Computed values

At the r²SCAN level, Mo3MnB3 in Cmcm shows an elastic constant (C44) of 175 GPa, an elastic constant (C55) of 228 GPa and an elastic constant (C66) of 224 GPa. According to r²SCAN, V₄RuGa in P4/mmm, tetragonal has an elastic constant (C11) of 353 GPa, an elastic constant (C12) of 110 GPa, an elastic constant (C13) of 126 GPa, an elastic constant (C33) of 257 GPa, an elastic constant (C44) of 127 GPa and an elastic constant (C66) of 112 GPa. According to r²SCAN, MnAuSe₄ in P2/m, monoclinic has an elastic constant (C46) of -9.0 GPa. At the r²SCAN level, Y₅Nb₂O₁₂ in C2/m, monoclinic shows an elastic constant (C46) of 8.1 GPa.